Relaxed structures from a DFT study of these cases:
- a Ge dangling bond (backed by two Ge and one O) with added Cl near the interface of Al2O3 on Ge(001)
- a Ge dangling bond (backed by two Ge and one O) near the interface of Al2O3 on Ge(001)

They can include metastable forms and reference structures, such as a clean host or a free molecule. Learned potentials proposed many of the starting structures, and made any amorphous part.

A periodic cell (Al52ClGe96H3O90), relaxed in HSE06:
242
Lattice="11.3521 0 0 0 11.3521 0 0.9681 0.4424 29.8057" pbc="T T T"
O 8.504 8.732 0.073
O 6.637 11.171 0.479
Ge 2.002 1.961 0.646
Ge 4.291 4.21 0.56
Ge 4.934 10.728 0.663
Ge 7.549 1.35 0.819
Ge 10.567 4.922 0.771
Ge 1.102 6.542 0.83
Ge 7.433 7.463 0.807
Ge 9.834 9.721 0.889
Ge 5.173 8.305 1.064
Ge 5.942 2.897 1.904
Ge 0.239 3.058 1.999
Ge 2.969 5.639 2.104
Ge 0.208 8.471 2.078
Ge 3.26 0.372 2.152
Ge 8.826 5.912 2.163
Ge 8.797 11.376 2.359
Ge 4.416 7.261 3.24
Ge 7.149 9.802 3.327
Ge 1.682 10.111 3.314
Ge 7.324 4.39 3.354
Ge 10.3 1.549 3.474
Ge 4.666 1.648 3.625
Ge 1.661 4.256 3.588
Ge 10.18 7.269 3.684
Ge 5.943 5.897 4.728
Ge 8.786 2.978 4.811
Ge 3.1 8.694 4.76
Ge 0.357 0.152 4.878
Ge 0.284 5.772 4.943
Ge 8.714 8.744 4.933
Ge 6.058 11.417 4.859
Ge 3.159 2.975 5
Ge 4.541 10.077 6.234
Ge 7.401 1.547 6.276
Ge 10.187 4.366 6.296
Ge 4.566 4.5 6.269
Ge 7.363 7.229 6.279
Ge 1.717 7.262 6.26
Ge 10.219 10.112 6.287
Ge 1.75 1.522 6.362
Ge 8.831 0.174 7.721
Ge 0.271 2.963 7.703
Ge 5.974 3.01 7.657
Ge 8.782 5.799 7.691
Ge 3.132 5.863 7.701
Ge 0.276 8.664 7.678
Ge 5.936 8.658 7.671
Ge 3.165 11.445 7.727
Ge 4.57 1.567 9.108
Ge 1.703 4.408 9.101
Ge 7.397 4.38 9.11
Ge 10.207 7.228 9.111
Ge 4.541 7.266 9.116
Ge 1.703 10.056 9.102
Ge 7.377 10.078 9.096
Ge 10.233 1.572 9.152
Ge 6.012 0.175 10.546
Ge 3.09 2.942 10.516
Ge 8.798 2.974 10.55
Ge 5.983 5.833 10.471
Ge 11.645 5.822 10.546
Ge 3.098 8.65 10.517
Ge 8.783 8.653 10.531
Ge 11.676 11.498 10.509
Ge 4.558 4.4 11.822
Ge 4.511 10.093 11.876
Ge 10.229 10.116 11.885
Ge 1.686 1.527 12.011
Ge 7.438 1.565 12.027
Ge 10.251 4.354 11.956
Ge 7.351 7.216 11.958
Ge 1.695 7.275 11.982
Ge 5.932 3.049 13.307
Ge 3.169 5.776 13.258
Ge 8.828 5.784 13.329
Ge 5.87 8.674 13.3
Ge 11.621 8.772 13.356
Ge 3.142 11.44 13.395
Ge 8.955 11.514 13.418
Ge 11.547 2.866 13.459
Ge 1.796 4.311 14.64
Ge 7.358 10.092 14.6
Ge 4.651 1.501 14.722
Ge 4.475 7.208 14.748
Ge 10.189 7.312 14.687
Ge 7.45 4.325 14.775
Ge 1.651 10.152 14.915
Ge 10.131 1.617 15.15
Ge 11.77 5.892 15.831
Ge 6.456 0.502 15.968
Ge 6.262 6.059 15.987
Ge 8.553 8.574 16.031
Ge 3.101 2.786 16.098
Ge 2.783 8.356 16.152
Ge 7.941 2.475 16.361
Ge 0.577 0.428 16.556
O 7.457 7.244 16.67
O 1.51 7.06 16.818
H 11.048 5.22 17.014
O 1.768 1.896 17.076
O 6.371 3.13 17.369
O 9.101 9.483 17.384
H 5.954 11.517 17.36
O 3.594 9.117 17.461
O 3.574 3.537 17.638
O 5.785 5.839 17.712
O 8.703 2.329 18.042
O 11.71 10.978 18.066
O 6.483 9.146 18.203
Al 5.25 4.212 18.383
Al 6.605 7.34 18.535
Al 1.843 3.131 18.559
Al 0.987 6.744 18.578
Al 4.788 9.165 18.68
O 1.679 5.075 18.8
Al 7.043 2.392 18.959
O 11.412 3.045 18.965
Al 8.354 9.351 18.986
O 5.789 1.243 19.204
O 1.26 8.31 19.18
O 10.749 6.192 19.324
O 8.14 7.558 19.392
Al 11.695 9.765 19.365
Al 9.865 2.214 19.516
O 5.061 7.664 19.561
O 6.596 3.925 19.725
O 4.363 4.769 19.808
O 10.065 9.144 19.835
O 4.458 10.373 19.924
Al 11.204 4.562 20.013
O 7.715 10.638 20.041
O 2.491 2.994 20.212
Al 6.03 11.265 20.207
O 8.11 1.869 20.324
Al 2.707 4.906 20.315
Al 9.787 7.416 20.325
O 10.273 0.686 20.532
O 9.764 3.726 20.656
O 1.362 10.68 20.679
Al 5.613 4.418 21.117
O 2.95 6.555 21.07
Al 3.096 10.455 21.078
Al 4.519 7.476 21.242
O 1.062 4.937 21.269
Al 8.563 11.652 21.32
Al 11.629 0.43 21.63
Al 8.398 3.108 21.577
O 5.647 6.114 21.688
O 11.168 7.344 21.713
O 8.774 6.964 21.825
Al 2.722 2.38 21.863
Al 1.394 6.578 21.916
O 3.441 0.635 22.003
O 4.546 3.305 22.043
O 3.509 8.967 22
O 6.25 11.484 21.985
O 6.234 8.49 22.111
O 0.969 1.882 22.311
O 7.26 4.21 22.312
Al 7.067 6.962 22.277
O 8.83 1.658 22.539
O 8.494 10.32 22.648
Al 4.894 0.569 23.046
Al 10.047 7.081 23.051
Al 6.75 9.857 23.09
O 11.284 10.864 23.131
O 2.575 3.228 23.5
O 1.72 6.66 23.577
Al 4.3 3.446 23.791
Al 3.848 9.038 23.755
Al 9.764 10.224 23.912
O 5.096 10.352 23.862
Al 0.892 2.679 24.037
O 7.371 6.424 23.955
Al 7.11 4.57 24.073
Al 8.893 1.815 24.25
O 10.392 5.777 24.242
O 10.032 8.45 24.153
O 4.842 1.816 24.27
O 10.311 2.884 24.404
O 4.416 7.59 24.442
O 7.403 2.748 24.507
O 5.298 4.765 24.508
Al 1.048 10.884 24.54
O 2.582 9.979 24.645
Al 12.14 5.907 24.735
O 7.118 9.092 24.822
O 9.068 11.538 24.944
O 1.308 1.209 25.023
O 0.871 4.221 25.199
Al 9.942 4.378 25.385
Al 4.887 6.305 25.45
Al 7.626 7.453 25.368
O 8.158 4.687 25.648
O 11.259 10.038 25.594
Al 10.735 8.246 25.917
Al 5.187 1.438 26.008
O 12.053 6.986 26.135
O 6.596 11.686 26.062
Al 7.327 3.192 26.256
Al 6.403 9.949 26.25
O 3.695 0.575 26.369
O 9.049 7.633 26.365
Al 3.231 10.148 26.365
O 6.318 6.896 26.508
Al 2.089 1.426 26.705
O 5.681 2.974 26.707
O 2.733 3.083 26.747
O 3.758 5.865 26.748
Al 8.415 11.617 26.655
O 8.52 2.083 26.839
Al 0.88 3.824 26.979
O 2.737 8.532 27.037
O 4.875 9.584 27.004
O 10.421 4.027 27.052
Al 2.163 6.839 27.295
O 7.893 9.93 27.307
O 1.714 10.984 27.261
O 11.898 2.132 27.44
Al 11.281 10.533 27.445
O 10.712 8.867 27.64
O 9.975 11.681 27.552
Al 10.112 2.213 27.748
Al 3.397 4.362 27.688
O 1.725 5.112 27.881
Al 8.989 8.639 27.914
Al 6.449 6.823 28.296
Al 3.909 8.674 28.445
Cl 5.393 1.087 28.781
O 8.073 7.369 28.84
O 6.029 5.284 28.937
O 2.757 7.257 29.015
Al 2.123 11.041 29.045
O 2.388 1.38 29.19
H 10.944 5.012 29.223
O 5.427 7.991 29.223
O 11.767 10.688 29.298
O 9.507 2.487 29.392
O 3.861 3.777 29.438
O 3.375 9.978 29.473

A periodic cell (Al52ClGe96H3O90, charge -1, net moment 1 μB), relaxed in HSE06:
242
Lattice="11.3521 0 0 0 11.3521 0 0.9681 0.4424 29.8057" pbc="T T T"
O 8.559 8.682 0.101
Ge 4.956 10.538 0.325
O 6.678 11.135 0.36
Ge 4.36 4.223 0.494
Ge 2.093 1.935 0.582
Ge 7.495 1.329 0.734
Ge 10.631 4.851 0.812
Ge 1.095 6.552 0.833
Ge 7.455 7.423 0.837
Ge 9.87 9.689 0.887
Ge 5.928 2.855 1.89
Ge 3.35 0.224 1.959
Ge 0.352 3.014 1.993
Ge 3.09 5.734 2.002
Ge 5.777 8.725 1.995
Ge 8.839 5.822 2.116
Ge 0.231 8.462 2.112
Ge 8.846 0.073 2.261
Ge 1.754 10.087 3.29
Ge 7.332 4.331 3.353
Ge 4.51 7.183 3.408
Ge 10.356 1.535 3.468
Ge 4.61 1.562 3.535
Ge 1.776 4.31 3.518
Ge 7.339 9.965 3.517
Ge 10.176 7.202 3.643
Ge 8.813 2.94 4.801
Ge 5.955 5.766 4.822
Ge 3.105 8.636 4.798
Ge 0.389 0.092 4.858
Ge 6 0.099 4.909
Ge 0.32 5.741 4.904
Ge 3.179 2.94 4.95
Ge 8.774 8.641 4.988
Ge 1.76 1.501 6.331
Ge 7.426 1.53 6.291
Ge 10.221 4.339 6.274
Ge 4.579 4.387 6.321
Ge 1.711 7.222 6.278
Ge 7.358 7.167 6.311
Ge 4.536 10.031 6.258
Ge 10.257 10.074 6.299
Ge 8.844 0.131 7.72
Ge 0.289 2.933 7.694
Ge 5.996 2.948 7.709
Ge 3.142 5.81 7.7
Ge 8.819 5.765 7.696
Ge 0.289 8.623 7.706
Ge 5.948 8.625 7.691
Ge 3.171 11.433 7.725
Ge 4.583 1.517 9.139
Ge 10.246 1.544 9.144
Ge 1.712 4.373 9.109
Ge 7.422 4.354 9.118
Ge 4.544 7.226 9.118
Ge 10.22 7.195 9.134
Ge 1.718 10.036 9.105
Ge 7.392 10.045 9.109
Ge 3.103 2.914 10.526
Ge 6 5.807 10.475
Ge 3.11 8.625 10.519
Ge 8.793 8.623 10.545
Ge 11.687 11.476 10.511
Ge 8.817 2.946 10.555
Ge 11.661 5.79 10.558
Ge 6.025 11.485 10.569
Ge 4.571 4.378 11.826
Ge 4.52 10.06 11.891
Ge 10.239 10.097 11.889
Ge 1.696 1.505 12.017
Ge 7.449 1.544 12.033
Ge 10.263 4.327 11.966
Ge 7.358 7.193 11.968
Ge 1.705 7.254 11.986
Ge 5.942 3.03 13.315
Ge 3.184 5.761 13.26
Ge 8.839 5.764 13.334
Ge 5.878 8.649 13.313
Ge 11.631 8.755 13.36
Ge 3.152 11.42 13.401
Ge 8.969 11.499 13.423
Ge 11.56 2.846 13.468
Ge 1.806 4.301 14.643
Ge 7.363 10.083 14.6
Ge 4.655 1.487 14.731
Ge 10.195 7.298 14.693
Ge 7.455 4.319 14.781
Ge 4.477 7.193 14.76
Ge 1.652 10.146 14.919
Ge 10.133 1.609 15.155
Ge 11.779 5.883 15.836
Ge 6.463 0.492 15.973
Ge 6.266 6.054 15.994
Ge 8.557 8.571 16.031
Ge 3.107 2.782 16.105
Ge 2.786 8.355 16.155
Ge 7.938 2.473 16.363
Ge 0.581 0.432 16.558
O 7.457 7.246 16.67
O 1.511 7.06 16.821
H 11.061 5.202 17.016
O 1.771 1.901 17.083
O 6.37 3.139 17.364
O 9.097 9.497 17.377
H 5.967 11.508 17.367
O 3.595 9.128 17.458
O 3.576 3.544 17.642
O 5.785 5.847 17.718
O 8.704 2.339 18.041
O 11.711 10.988 18.068
O 6.478 9.158 18.197
Al 5.247 4.221 18.39
Al 6.597 7.355 18.539
Al 1.843 3.149 18.566
Al 0.991 6.759 18.582
Al 4.785 9.184 18.683
O 1.683 5.09 18.799
Al 7.043 2.405 18.958
O 11.411 3.063 18.964
Al 8.35 9.368 18.982
O 5.79 1.253 19.192
O 1.26 8.328 19.175
O 10.75 6.208 19.316
O 8.139 7.576 19.377
Al 11.696 9.783 19.373
Al 9.864 2.228 19.52
O 5.053 7.684 19.562
O 6.586 3.936 19.716
O 4.359 4.785 19.811
O 10.063 9.162 19.824
O 4.456 10.395 19.922
Al 11.201 4.58 20.014
O 7.713 10.656 20.037
O 2.489 3.016 20.216
Al 6.029 11.287 20.212
O 8.108 1.888 20.323
Al 2.706 4.928 20.322
Al 9.789 7.437 20.315
O 10.271 0.703 20.531
O 9.761 3.743 20.652
O 1.36 10.701 20.681
Al 5.616 4.437 21.122
O 2.946 6.579 21.068
Al 3.097 10.481 21.084
Al 8.554 0.316 21.33
O 1.056 4.966 21.265
Al 4.516 7.506 21.253
Al 11.626 0.454 21.636
Al 8.398 3.125 21.58
O 5.65 6.141 21.671
O 11.162 7.375 21.705
O 8.774 6.988 21.796
Al 2.728 2.402 21.869
Al 1.389 6.609 21.916
O 3.448 0.661 21.998
O 4.552 3.315 22.045
O 3.503 8.993 21.998
O 6.259 11.524 21.981
O 6.238 8.524 22.085
O 0.972 1.907 22.306
O 7.256 4.24 22.285
Al 7.069 6.995 22.254
O 8.833 1.679 22.536
O 8.496 10.342 22.652
Al 10.028 7.113 23.04
Al 4.901 0.601 23.051
Al 6.752 9.874 23.096
O 11.276 10.896 23.132
O 2.575 3.261 23.494
O 1.714 6.7 23.573
Al 4.304 3.465 23.801
Al 3.837 9.072 23.761
O 5.097 10.375 23.841
O 7.394 6.463 23.919
Al 9.762 10.256 23.937
Al 0.89 2.714 24.036
Al 7.102 4.616 24.047
Al 8.881 1.852 24.25
O 10.384 5.804 24.21
O 9.996 8.47 24.153
O 4.824 1.831 24.285
O 10.305 2.914 24.385
O 4.416 7.607 24.391
O 7.397 2.794 24.474
O 5.291 4.815 24.458
O 2.574 10.035 24.63
Al 1.034 10.927 24.553
Al 12.123 5.95 24.725
O 7.116 9.121 24.815
O 9.039 11.577 24.942
O 1.295 1.252 25.027
O 0.852 4.262 25.179
Al 9.936 4.413 25.358
Al 4.868 6.337 25.437
Al 7.61 7.469 25.359
O 8.159 4.732 25.608
O 11.205 10.077 25.567
Al 10.684 8.277 25.922
O 6.578 0.391 26.082
Al 5.161 1.492 26.054
O 12.004 7.028 26.119
Al 7.311 3.255 26.226
Al 6.396 9.995 26.24
O 3.671 0.628 26.409
O 9.013 7.654 26.387
Al 3.222 10.194 26.363
O 6.318 6.868 26.456
O 5.647 3.087 26.607
Al 2.071 1.473 26.734
O 2.705 3.133 26.726
O 3.723 5.903 26.721
Al 8.39 11.67 26.658
O 8.503 2.142 26.81
O 4.859 9.653 26.933
Al 12.212 3.867 26.962
O 10.402 4.075 27.029
O 2.737 8.555 26.97
O 1.662 11.014 27.221
Al 2.109 6.894 27.282
O 7.886 9.978 27.295
O 11.871 2.183 27.432
Al 11.24 10.576 27.435
O 9.953 11.74 27.544
O 10.665 8.919 27.628
Al 10.089 2.272 27.732
Al 3.363 4.416 27.666
O 1.693 5.158 27.855
Al 8.944 8.672 27.938
Al 6.375 6.819 28.274
Al 3.892 8.673 28.41
Cl 5.513 1.492 28.827
O 6.198 5.2 28.898
O 7.981 7.46 28.896
O 2.526 7.385 28.991
O 5.233 7.811 29.026
Al 2.102 11.079 28.996
O 2.398 1.423 29.096
H 11.021 4.963 29.254
O 11.753 10.723 29.292
O 9.49 2.536 29.375
O 3.839 3.871 29.42
O 3.363 10.033 29.383

A periodic cell (Al52ClGe96H3O90, charge -2), relaxed in HSE06:
242
Lattice="11.3521 0 0 0 11.3521 0 0.9681 0.4424 29.8057" pbc="T T T"
O 8.553 8.662 0.108
O 6.799 11.173 0.098
Ge 2.157 1.905 0.542
Ge 4.356 4.225 0.491
Ge 7.514 1.33 0.694
Ge 10.62 4.838 0.84
Ge 1.09 6.54 0.855
Ge 7.398 7.451 0.879
Ge 9.854 9.686 0.903
Ge 3.446 0.072 1.801
Ge 5.928 2.835 1.88
Ge 0.357 2.961 1.957
Ge 3.103 5.74 2.016
Ge 5.692 8.819 1.976
Ge 8.812 5.822 2.119
Ge 0.231 8.46 2.121
Ge 8.807 0.06 2.271
Ge 1.792 10.081 3.267
Ge 7.33 4.303 3.358
Ge 4.557 7.182 3.411
Ge 4.576 1.482 3.458
Ge 10.351 1.509 3.457
Ge 1.777 4.273 3.488
Ge 7.327 9.917 3.525
Ge 10.176 7.183 3.637
Ge 8.817 2.916 4.799
Ge 5.956 5.736 4.829
Ge 3.108 8.606 4.788
Ge 0.396 11.413 4.838
Ge 5.991 0.081 4.885
Ge 3.189 2.892 4.906
Ge 0.328 5.711 4.884
Ge 8.785 8.621 4.993
Ge 4.533 10.013 6.247
Ge 1.76 1.481 6.31
Ge 7.416 1.506 6.278
Ge 4.574 4.344 6.302
Ge 10.224 4.32 6.266
Ge 7.36 7.147 6.309
Ge 1.714 7.196 6.267
Ge 10.265 10.055 6.297
Ge 0.293 2.914 7.683
Ge 5.994 2.924 7.703
Ge 8.823 5.747 7.693
Ge 3.142 5.778 7.686
Ge 0.295 8.599 7.7
Ge 5.947 8.61 7.683
Ge 3.169 11.416 7.715
Ge 8.841 11.463 7.71
Ge 4.581 1.498 9.134
Ge 10.245 1.526 9.134
Ge 7.422 4.335 9.111
Ge 1.712 4.353 9.105
Ge 4.543 7.203 9.105
Ge 10.222 7.178 9.132
Ge 1.72 10.017 9.098
Ge 7.39 10.028 9.105
Ge 3.103 2.897 10.524
Ge 8.819 2.93 10.55
Ge 6.001 5.791 10.469
Ge 3.113 8.606 10.512
Ge 8.794 8.608 10.541
Ge 11.688 11.459 10.505
Ge 11.662 5.774 10.556
Ge 6.024 11.469 10.566
Ge 4.571 4.365 11.824
Ge 4.519 10.044 11.889
Ge 10.239 10.084 11.886
Ge 1.694 1.491 12.016
Ge 7.449 1.532 12.03
Ge 10.262 4.313 11.964
Ge 1.706 7.241 11.984
Ge 7.357 7.179 11.965
Ge 5.943 3.02 13.315
Ge 3.185 5.75 13.26
Ge 8.838 5.752 13.333
Ge 5.878 8.637 13.313
Ge 11.632 8.745 13.36
Ge 3.152 11.408 13.4
Ge 8.969 11.487 13.421
Ge 11.561 2.835 13.469
Ge 1.806 4.293 14.646
Ge 7.362 10.075 14.599
Ge 4.653 1.48 14.734
Ge 10.193 7.29 14.693
Ge 7.453 4.311 14.784
Ge 4.477 7.184 14.761
Ge 1.651 10.14 14.922
Ge 10.133 1.599 15.155
Ge 11.778 5.876 15.838
Ge 6.466 0.489 15.973
Ge 6.265 6.048 16.001
Ge 8.556 8.566 16.032
Ge 3.107 2.778 16.112
Ge 2.788 8.35 16.157
Ge 7.946 2.467 16.366
Ge 0.581 0.428 16.565
O 7.454 7.244 16.677
O 1.506 7.058 16.825
H 11.061 5.196 17.02
O 1.771 1.899 17.095
O 6.374 3.143 17.372
O 9.097 9.492 17.379
H 5.971 11.495 17.364
O 3.595 9.119 17.465
O 3.577 3.541 17.649
O 5.782 5.848 17.727
O 8.708 2.338 18.048
O 11.713 10.987 18.078
O 6.476 9.16 18.205
Al 5.249 4.22 18.398
Al 6.595 7.356 18.545
Al 1.847 3.151 18.574
Al 0.99 6.76 18.585
Al 4.784 9.183 18.691
O 1.687 5.094 18.805
Al 7.046 2.408 18.962
O 11.414 3.066 18.975
Al 8.352 9.368 18.985
O 5.795 1.252 19.191
O 1.259 8.327 19.184
O 10.749 6.209 19.32
O 8.14 7.576 19.379
Al 11.698 9.785 19.384
Al 9.865 2.228 19.532
O 5.054 7.687 19.574
O 6.586 3.937 19.725
O 4.361 4.787 19.82
O 10.064 9.164 19.827
O 4.456 10.398 19.927
Al 11.202 4.583 20.022
O 7.719 10.656 20.041
O 2.491 3.023 20.226
Al 6.034 11.287 20.212
O 8.11 1.892 20.331
Al 2.708 4.935 20.33
Al 9.79 7.439 20.32
O 10.274 0.708 20.544
O 9.762 3.747 20.661
O 1.358 10.703 20.694
Al 5.62 4.441 21.133
O 2.949 6.587 21.076
Al 3.097 10.486 21.092
Al 8.549 0.319 21.345
O 1.057 4.976 21.269
Al 4.519 7.516 21.27
Al 8.398 3.129 21.59
Al 11.627 0.461 21.655
O 5.653 6.147 21.676
O 11.16 7.383 21.708
O 8.773 6.994 21.796
Al 2.733 2.41 21.88
Al 1.388 6.619 21.92
O 3.454 0.669 21.994
O 3.504 9.003 22.01
O 6.271 11.537 21.976
O 4.56 3.316 22.055
O 6.244 8.532 22.089
O 0.981 1.913 22.32
O 7.258 4.248 22.291
Al 7.071 7.002 22.261
O 8.833 1.684 22.545
O 8.501 10.349 22.668
Al 4.909 0.608 23.043
Al 10.023 7.125 23.046
Al 6.758 9.874 23.111
O 11.278 10.918 23.156
O 2.583 3.271 23.501
O 1.709 6.711 23.575
Al 4.31 3.47 23.816
Al 3.835 9.091 23.779
O 5.104 10.386 23.834
O 7.401 6.476 23.924
Al 9.767 10.271 23.968
Al 0.903 2.72 24.059
Al 7.099 4.628 24.055
O 10.379 5.808 24.201
O 9.986 8.477 24.161
O 4.819 1.825 24.284
Al 8.88 1.858 24.259
O 10.304 2.918 24.389
O 4.414 7.613 24.379
O 7.4 2.802 24.477
O 5.288 4.835 24.45
O 2.576 10.059 24.646
Al 1.035 10.957 24.588
Al 12.115 5.962 24.726
O 7.113 9.13 24.826
O 9.012 11.589 24.959
O 1.309 1.276 25.065
O 0.85 4.274 25.172
Al 9.929 4.42 25.352
Al 4.856 6.353 25.444
Al 7.609 7.475 25.374
O 8.153 4.742 25.607
O 11.18 10.095 25.567
Al 10.668 8.291 25.933
Al 5.154 1.505 26.053
O 11.986 7.047 26.109
O 6.562 0.402 26.152
Al 7.307 3.267 26.234
Al 6.397 9.996 26.263
O 9.009 7.656 26.405
Al 3.213 10.207 26.388
O 3.683 0.643 26.465
O 6.31 6.875 26.457
O 5.636 3.104 26.557
O 2.701 3.17 26.739
O 3.699 5.93 26.717
Al 8.384 11.688 26.693
Al 2.091 1.501 26.825
O 8.492 2.163 26.839
O 4.844 9.634 26.901
Al 12.202 3.884 26.958
O 10.394 4.091 27.016
O 2.706 8.569 26.981
O 1.643 11.021 27.221
Al 2.078 6.914 27.286
O 7.901 9.974 27.296
Al 11.227 10.592 27.45
O 9.958 0.417 27.54
O 11.869 2.212 27.459
O 10.664 8.933 27.635
Al 3.327 4.464 27.691
Al 10.091 2.299 27.751
O 1.654 5.192 27.836
Al 8.947 8.668 27.978
Al 6.363 6.826 28.282
Al 3.848 8.654 28.434
O 6.18 5.205 28.883
O 7.957 7.47 28.914
O 2.459 1.421 29.004
Cl 5.635 1.894 29.023
O 2.508 7.368 29
O 5.207 7.808 29.019
Al 2.075 11.083 29.003
H 11.032 4.992 29.265
O 11.726 10.758 29.306
O 9.556 2.585 29.404
O 3.763 3.963 29.439
O 3.294 10.005 29.387
Ge 6.056 10.959 29.688
